First-principles data

At the MACE-MPA-0 (machine-learned potential) level, Zr$_{2}$SnGeO$_{8}$ in I$\bar{4}$2m, tetragonal shows a shear modulus (Hill average) of 66.62 GPa, a Young's modulus (Hill average) of 180.3 GPa, an elastic constant C11 of 366.3 GPa, an elastic constant C12 of 153.1 GPa, an elastic constant C13 of 126.8 GPa and an elastic constant C33 of 311.0 GPa.
At the r2SCAN+rVV10 level, selenium disulphide in C2, monoclinic shows a shear modulus (Hill average) of 8.97 GPa, a Young's modulus (Hill average) of 23.05 GPa and a Poisson's ratio (Hill average) of 0.285.
According to GFN1-xTB (tight binding), Ga2PAs in Pmn21 has a shear modulus (Hill average) of 32.82 GPa, a Young's modulus (Hill average) of 83.74 GPa, a Poisson's ratio (Hill average) of 0.276, a Vickers hardness (empirical estimate) of 4.955 GPa, a longitudinal speed of sound in a polycrystal of 4.914 km/s and a transverse speed of sound in a polycrystal of 2.734 km/s.
According to PET-OMAD-S (machine-learned potential), CuInSSe in R3m has a shear modulus (Hill average) of 18.20 GPa, a Young's modulus (Hill average) of 49.45 GPa, an elastic constant C11 of 100.0 GPa, an elastic constant C12 of 47.81 GPa, an elastic constant C13 of 32.15 GPa and an elastic constant C33 of 100.8 GPa.
At the PET-OMat-S (machine-learned potential) level, Al$_{4}$SbPAs$_{2}$ in Pm, monoclinic shows a shear modulus (Hill average) of 37.91 GPa, a Young's modulus (Hill average) of 95.21 GPa, a highest zone-centre vibration of the computed cell of 390.6 cm⁻¹ and an energy of mixing from Al2PAs and Al2SbAs in the Pmn21 structure of 18.37 meV/atom.
According to PBE, ordered In$_{0.25}$Al$_{0.75}$Sb in Pmm2, orthorhombic has a shear modulus (Hill average) of 26.29 GPa, a Young's modulus (Hill average) of 66.28 GPa, a Poisson's ratio (Hill average) of 0.261, a Vickers hardness (empirical estimate) of 3.969 GPa, a longitudinal speed of sound in a polycrystal of 4.258 km/s and a transverse speed of sound in a polycrystal of 2.423 km/s.
At the PET-MAD-S 1.6 (machine-learned potential) level, Al$_{6}$P$_{3}$Sb$_{2}$As in C2, monoclinic shows a shear modulus (Hill average) of 37.92 GPa, a Young's modulus (Hill average) of 95.35 GPa, a highest zone-centre vibration of the computed cell of 390.9 cm⁻¹ and an energy of mixing from Al2PSb and Al2PAs in the P-4m2 structure of 8.857 meV/atom.
At the PET-OMat-S (machine-learned potential) level, RhCoNiAl$_{3}$ in Immm, orthorhombic shows a shear modulus (Hill average) of 51.83 GPa, a Young's modulus (Hill average) of 141.1 GPa, a Poisson's ratio (Hill average) of 0.362, a longitudinal speed of sound in a polycrystal of 5.982 km/s, a transverse speed of sound in a polycrystal of 2.784 km/s and an elastic Debye temperature of 402.4 K.
At the SevenNet-l3i5 (machine-learned potential) level, SnHfGeSiO8 in Pmmm shows a shear modulus (Hill average) of 100.6 GPa, a Young's modulus (Hill average) of 260.7 GPa, a highest zone-centre vibration of the computed cell of 878.0 cm⁻¹, a Poisson's ratio (Hill average) of 0.296, a longitudinal speed of sound in a polycrystal of 7.211 km/s and a transverse speed of sound in a polycrystal of 3.885 km/s.
At the PET-MAD-S 1.6 (machine-learned potential) level, Ag3Pd in Pm-3m shows a shear modulus (Hill average) of 30.82 GPa, a Young's modulus (Hill average) of 83.87 GPa, an energy of mixing from Ag and Pd in the Fm-3m structure of -57.87 meV/atom, a Poisson's ratio (Hill average) of 0.360, a longitudinal speed of sound in a polycrystal of 3.639 km/s and a transverse speed of sound in a polycrystal of 1.700 km/s.
According to MACE-MPA-0 (machine-learned potential), PaSb2 in P4/nmm has a shear modulus (Hill average) of 38.45 GPa, a Young's modulus (Hill average) of 99.68 GPa, an elastic constant C11 of 123.8 GPa, an elastic constant C12 of 85.74 GPa, an elastic constant C13 of 43.16 GPa and an elastic constant C33 of 143.2 GPa.
At the PBEsol level, Nb$_{6}$PbSi in Pm$\bar{3}$, cubic shows a shear modulus (Hill average) of 76.16 GPa, a Young's modulus (Hill average) of 200.6 GPa, a highest zone-centre vibration of the computed cell of 263.6 cm⁻¹, a Poisson's ratio (Hill average) of 0.317, a longitudinal speed of sound in a polycrystal of 5.492 km/s and a transverse speed of sound in a polycrystal of 2.842 km/s.
According to PET-OMat-S+D3(BJ) (machine-learned potential), sulphur in P3$_{2}$21, trigonal has a shear modulus (Hill average) of 11.00 GPa, a Young's modulus (Hill average) of 26.59 GPa and a Poisson's ratio (Hill average) of 0.208. When S (Fddd) is measured, the Young's modulus is 19.5 GPa. When S (amorphous, glassy) is measured, the Poisson's ratio is 0.379 (273 K). When S (orthorhombic, Fddd) is measured, the shear modulus is 5.3 GPa (single crystal, 298 K, isotropic aggregate value).
According to PET-MAD-S 1.6 (machine-learned potential), Hf3Rh3Si2Ge in P-6 has a shear modulus (Hill average) of 88.97 GPa, a Young's modulus (Hill average) of 228.1 GPa, a highest zone-centre vibration of the computed cell of 365.6 cm⁻¹, a Poisson's ratio (Hill average) of 0.282, a longitudinal speed of sound in a polycrystal of 5.067 km/s and a transverse speed of sound in a polycrystal of 2.793 km/s.
According to PET-OMAD-S+D3(BJ) (machine-learned potential), SnGeSSe$_{3}$ in Cm, monoclinic has a shear modulus (Hill average) of 20.90 GPa, a Young's modulus (Hill average) of 54.57 GPa and a Poisson's ratio (Hill average) of 0.306.
At the SevenNet-l3i5 (machine-learned potential) level, TaV$_{3}$P$_{4}$ in Cm, monoclinic shows a shear modulus (Hill average) of 75.26 GPa, a Young's modulus (Hill average) of 198.2 GPa and a highest zone-centre vibration of the computed cell of 388.9 cm⁻¹.